ZrTaNbN in P4mm, (1,1) superlattice
functional: PET-OMat-S (machine-learned potential)
bulk modulus B_0: 188 GPa

SrPtSnSiGe in P4mm, (1,1) superlattice
functional: PET-OMAD-S (machine-learned potential)
bulk modulus B_0: 81 GPa

Pd₆SnPb in R-3m, (2,2) superlattice
functional: PET-MAD-S 1.6 (machine-learned potential)
bulk modulus B_0: 131 GPa

TiCuAu in P6/mmm, (1,1) superlattice
functional: PET-OMat-S (machine-learned potential)
bulk modulus B_0: 135 GPa

Hf₂CdC in Cmcm
functional: PET-OMat-S (machine-learned potential)
bulk modulus B_0: 119 GPa

La₂Ce₂Au₃Ga in Pmm2, (1,1) superlattice
functional: PET-OMat-S (machine-learned potential)
bulk modulus B_0: 52 GPa

CuAgAlFeS₄ in I-4, (1,1) superlattice
functional: SevenNet-l3i5 (machine-learned potential)
remark: not the ground state
bulk modulus B_0: 64 GPa

B2 PdAl in Pm-3m
functional: r2SCAN
bulk modulus B_0: 171 GPa

W₂Pd₄CdAu in R-3m, (1,1) superlattice
functional: PET-OMAD-S (machine-learned potential)
bulk modulus B_0: 191 GPa

ScInNb₂O₈ in P2₁, (2,2) superlattice
functional: SevenNet-0 (machine-learned potential)
bulk modulus B_0: 149 GPa

KRbTiCl₅ in Pmm2, (2,2) superlattice
functional: MACE-MPA-0 (machine-learned potential)
bulk modulus B_0: 15 GPa

TaNbAs₄ in P2/m, (1,1) superlattice
functional: MACE-MPA-0 (machine-learned potential)
bulk modulus B_0: 143 GPa

CVMo in P-3m1, 2 + 2 superlattice
functional: PET-MAD-S 1.6 (machine-learned potential)
bulk modulus B_0: 233 GPa

Mg₂Cd₂CoCu₃ in P4/mmm, (2,2) superlattice
functional: PBEsol
bulk modulus B_0: 94 GPa

Cu₂O₃ in Fdd2
functional: MACE-MPA-0+D3(BJ) (machine-learned potential)
bulk modulus B_0: 109 GPa

MgAgHf2Zr2Pd2 in P4mm, 1 + 1 superlattice
functional: PET-MAD-S 1.6 (machine-learned potential)
bulk modulus B_0: 87 GPa